| crystal | symmetry | case | functional | remark | result |
|---|---|---|---|---|---|
| tetragonal HfTi4C5 | No. 87 | (100)-oriented surface, film 10.3 angstroms in thickness | r2SCAN+D3(BJ)+SOC | - | density of states within about 0.2 eV of the Fermi level 0.158 states/eV per atom |
| orthorhombic LiSrAs | No. 62 | (010)-oriented surface, film 6.7 angstroms in thickness | r2SCAN | - | electron affinity 1.94 eV |
| tetragonal CaIrPtSi2 | No. 129 | (100)-oriented surface, film 4.1 angstroms in thickness | MVS | - | density of states within about 0.2 eV of the Fermi level 0.255 states/eV per atom |
| tetragonal MgTaPt2 | No. 123 | (110)-oriented surface, film 10.1 angstroms in thickness | rev-vdW-DF2 | doubtful | density of states within about 0.2 eV of the Fermi level 0.603 states/eV per atom |
| tetragonal LaCoAs2 | No. 129 | neutral arsenic antisite on the cobalt site, 32-site supercell | PBEsol+DMFT | - | largest lasting moment of a d shell in the paramagnet 0.500 μB; largest instantaneous moment of a d shell 1.488 μB |
| monoclinic NaLi3Mn2Br4Cl4 | No. 6 | - | LDA | doubtful: it includes the strain energy of another functional's geometry | energy of mixing from Li2MnBr2Cl2 and Na2MnBr2Cl2 in the Pmm2 structure -0.762 meV/atom |
| ScAlN2 | C2/m | Sn substituting for Al (site 3 of 3), 1 in 8 | HSE06 | doubtful: it includes the strain energy of another functional's geometry | substitution energy 4.66 eV |
| tetragonal Pb2ZnReO6 | No. 87 | - | PBEsol | - | formation energy -1.39 eV/atom |
| Rb2NiBr4Cl2 | I4/mmm | neutral Ni interstitial, 36-atom cell, from the pure elements | r2SCAN | - | formation energy -1.40 eV |
| monoclinic Cd8Zr3TiO16 | No. 3 | - | PBEsol | - | volume 13.9 Å³/atom |
| cubic V3CrPt12 | No. 229 | - | PBEsol | - | formation energy -0.41 eV/atom |
| cubic AcOH | No. 216 | - | HSE06 | - | computed widest gap near the Fermi level 4.949 eV; computed gap between filled and empty levels 4.949 eV |